Simulation summary

Calculations on ZrTi3O8 (I-42m, no. 121) with PBE (remark: doubtful: it includes the strain energy of another functional's geometry) yield a formation energy from the elements of -3.03 eV per atom.
With PET-MAD-S 1.6 (machine-learned potential), we obtain for HgZn3TeSe3 (Cm, no. 8) a formation energy from the elements of -0.63 eV per atom.
Calculations on Hf4Nb2CN5 (P-3m1) with MACE-MPA-0 (machine-learned potential) yield a formation energy from the elements of -1.42 eV per atom.
Calculations on RuCo2IrSi8 (Cmmm) with MACE-MPA-0 (machine-learned potential) yield a formation energy from the elements of -0.43 eV per atom.
With SevenNet-0 (machine-learned potential), we obtain for TaNbTeSe7 (P1) a formation energy from the elements of -0.53 eV per atom.
Calculations on In2ScGaAl4O12 (P1, no. 1) with optB88-vdW (remark: doubtful: it includes the strain energy of another functional's geometry) yield a formation energy from the elements of -2.73 eV per atom.
With optB88-vdW, we obtain for YZrCl2 (R3m, no. 160) (remark: doubtful: it includes the strain energy of another functional's geometry) a formation energy from the elements of -1.54 eV per atom.
With PET-OMAD-S (machine-learned potential), we obtain for In5AlAs2Sb4 (Pm, no. 6) a formation energy from the elements of -0.11 eV per atom.
Calculations on ScHf3ZrAlN2 (P3m1) with SevenNet-l3i5 (machine-learned potential) yield a formation energy from the elements of -1.04 eV per atom.
Calculations on PtNiGe (Pmmn) with vdW-DF-C09 (remark: doubtful: it includes the strain energy of another functional's geometry) yield a formation energy from the elements of -0.23 eV per atom.
With MACE-MPA-0+D3(BJ) (machine-learned potential), we obtain for H5P3O10 (P-1) a formation energy from the elements of -1.81 eV per atom.
With MACE-MPA-0 (machine-learned potential), we obtain for Ruddlesden-Popper Ba2SnO4 (I4/mmm) a formation energy from the elements of -2.47 eV per atom.
Calculations on a sheet of CdTiCl6 with r2SCAN (remark: doubtful: it includes the strain energy of another functional's geometry) yield a formation energy from the elements of -1.62 eV per atom.
With r2SCAN, we obtain for a sheet of As2S3 (remark: doubtful: it includes the strain energy of another functional's geometry) a formation energy from the elements of -0.15 eV per atom.
Calculations on hexagonal Na3Bi (P63/mmc, no. 194) with PBEsol yield a formation energy from the elements of -0.38 eV per atom. As measured, it has a formation enthalpy of -191 kJ/mol.
With PBE, we obtain for Nb2C (P-3m1, no. 164) a formation energy from the elements of -0.57 eV per atom. As measured, Nb2C (phase not stated) has a formation enthalpy of -45.4 kcal/mol (298 K).